First-principles data

Q: What does LDA give for Ti$_3$NiS$_6$ [R$\bar{3}$] (+1.6% biaxial strain in the (0001) plane)?
A: The DOS near E$_F$ (about ±0.2 eV) is 0.384 states/eV per atom.

Q: What does r2SCAN give for BaSrIr2O6 [P3m1]?
A: The enthalpy of formation is -1.78 eV/atom.

Task: estimate the r2SCAN result for LaIr$_2$Al$_2$ [I4/mmm].
Answer: single-crystal elastic constant C33 170.4 GPa, single-crystal elastic constant C44 51.37 GPa, Hill-averaged Poisson ratio 0.289, polycrystalline longitudinal sound velocity 4.434 km/s, transverse elastic wave velocity in the polycrystal 2.415 km/s and Debye temperature Θ$_D$ from the average sound velocity 300.1 K

Q: What does LAK give for Au$_2$SnP$_2$ [P$\bar{3}$m1]?
A: The theoretical band gap is 0.00 eV.

Q: What does HISS give for NbCo$_3$Si$_4$ [R3]?
A: The theoretical band gap is 0.00 eV.

Task: estimate the HSE06 result for Cs2PbZn2S4 [C2/m] (+1.6% biaxial strain in the (001) plane, other dimensions held).
Answer: theoretical band gap 2.33 eV

Task: estimate the PBEsol result for Ag$_3$AsSSe$_3$ [Cm].
Answer: Ag-site bond length averaged over the 4 nearest neighbours 2.627 Å

Task: estimate the PBEsol result for Ru3Si4 [C2/m] (on the lattice of Ni3Si4).
Answer: theoretical band gap 0.00 eV